Computed values

Cd6SSe5 in Cm, neutral V(Cd) (site 4 of 6), 24-atom supercell, referenced to the pure elements by r2SCAN+rVV10 (remark: doubtful: it includes the strain energy of another functional's geometry) -> formation energy 4.0 eV
Ge7Si in R3m, neutral Ge vacancy (site 4 of 7), 32-atom cell, Ge-rich by optB88-vdW (remark: doubtful: it includes the strain energy of another functional's geometry) -> formation energy 1.6 eV
rock-salt TiN in Fm-3m, neutral O interstitial, 32-atom cell, N-rich by DFT-PBEsol (remark: doubtful: it includes the strain energy of another functional's geometry) -> formation energy 1.8 eV
MgLa6Al in P4/mmm, neutral Al vacancy, 32-atom cell, from the pure elements by DFT-r2SCAN -> formation energy 2.5 eV
Cu3Au5 in I4/mmm, neutral N(i), Au-rich limit, 32-atom supercell by DFT-PBEsol -> formation energy 2.7 eV
In2Al3AsSb4 in Cm, neutral V(Sb) (site 2 of 4), 30-atom supercell, referenced to the pure elements by PBE+D3(BJ) (remark: doubtful: it includes the strain energy of another functional's geometry) -> formation energy 3.1 eV
HfZr3Si4S4 in I4mm, neutral V(Zr) (site 2 of 2), 24-atom supercell, referenced to the pure elements by r2SCAN+rVV10 (remark: doubtful: it includes the strain energy of another functional's geometry) -> formation energy 5.1 eV
Si2GeN4 in P1, neutral V(N) (site 9 of 16), 28-atom supercell, referenced to the pure elements by DFT-r2SCAN -> formation energy 4.6 eV